Simulation summary

Compound	Symmetry	System	Method	Remark	Result
Ir3S8	R-3	-	r2SCAN+rVV10	-	net spin moment 0.00 Bohr magnetons per atom
hexagonal Te2Se	P6_3mc	-	HSE06	-	calculated Eg^dir 0.88 eV
tetragonal CdBeS2(102) surface	I-42d	-	r2SCAN	-	E_surf 0.52 J m⁻²
La2Pd2In	P4/mbm	(201) surface	the study of a molecule's splitting in DFT (r2SCAN, on a path from the gas that only a learned potential relaxed)	on (201)	r²SCAN barrier height Eb for dissociative chemisorption of gaseous H2S 0.00 eV